Q: What does DFT (PBEsol) give for cristobalite-type BAsO4 (-3% (001) biaxial strain)?
A: The computed E_gap is 4.36 eV.

Task: estimate the PET-OMat-S (machine-learned potential) result for NbPt2Ta3 (Pmc21).
Answer: bulk modulus 208 GPa

Task: estimate the PET-OMAD-S (machine-learned potential) result for rhombohedral Nb3Ti4ZrN8 (R3m, #160).
Answer: cell volume per atom 10.1 Å3/atom

Q: What does DFT (PBEsol) give for LaNi4Cu (P-6m2)?
A: The cell volume per atom is 14.0 Å3/atom.

Task: estimate the SevenNet-l3i5 (machine-learned potential) result for Hf2GeSiO8 (I-4) (+0.8% biaxial strain in the (001) plane).
Answer: elastic strain energy 1.750 meV atom⁻¹ and mean in-plane stress (negative in compression) 3.412 GPa

Q: What does PET-OMat-S (machine-learned potential) give for rhombohedral ZnCaNI (R3m, #160)?
A: The formation energy per atom is -0.60 eV per atom.

Q: What does DFT (PBE) give for tetragonal MnAgAs (P4/nmm, #129)?
A: The total magnetic moment per atom is 0.00 μ_B/atom.

Task: estimate the DFT (PBEsol) result for orthorhombic Ti2SeS (Pmm2, #25) (+3.6% biaxial strain in (010), no Poisson relaxation).
Answer: computed E_gap 0.00 eV

Q: What does HSE06 hybrid DFT give for vacancy-ordered double perovskite Cs2TeCl6 (-2.4% [110] uniaxial strain, lateral dimensions fixed)?
A: The computed direct band gap is 3.692 eV.

Task: estimate the vdW-DF-cx result for TaVO5 (I4mm).
Answer: computed E_gap 0.15 eV

Q: What does r2SCAN meta-GGA give for orthorhombic PbAg2GeTe4 (Ama2, #40) (-0.8% (001) biaxial strain)?
A: The CBM effective mass is 0.79 mₑ.

Q: What does DFT (PBEsol) give for orthorhombic AlTiBi2O6 (Amm2, #38)?
A: The lattice parameter a is 7.726 angstrom, the b-axis lattice constant is 5.478 angstrom, the c lattice constant is 5.593 angstrom, the density ρ is 8.260 g cm⁻³ and the avg. NN distance r_NN is 1.958 angstrom.

Task: estimate the optB88-vdW result for trigonal Ga3InCu4O8 (P-3m1, #164) (+2% (10-10) biaxial strain).
Answer: CBM effective mass 0.47 mₑ

Task: estimate the DFT-LDA result for trigonal SnSi3 (P3m1, #156) (+1.6% [11-20] uniaxial strain, lateral dimensions fixed) (remark: without LO-TO splitting).
Answer: highest-frequency Γ mode without LO–TO splitting 456 cm⁻¹

Task: estimate the DFT (PBE) result for tetragonal Hf4Co4Ge7 (I4/mmm, #139).
Answer: lattice parameter a 13.20 angstrom, c lattice constant 5.209 angstrom, density ρ 10.67 g cm⁻³, avg. NN distance r_NN 2.534 angstrom, minimum distance from Ge to its nearest neighbors 2.432 angstrom and distance from germanium to the furthest atom in its first coordination sphere 3.142 angstrom

Q: What does DFT (PBEsol) give for cubic NbYBa2O6 (Fm-3m, #225)?
A: The lattice parameter a is 8.409 angstrom, the density ρ is 6.171 g cm⁻³, the avg. NN distance r_NN is 2.208 angstrom, the minimum distance from Ba to its nearest neighbors is 2.975 angstrom and the distance from barium to the furthest atom in its first coordination sphere is 2.975 angstrom.
Experiment gives NbYBa2O6 (Fm-3m) a = 8.436 Å and a density of 6.11 g/cm³.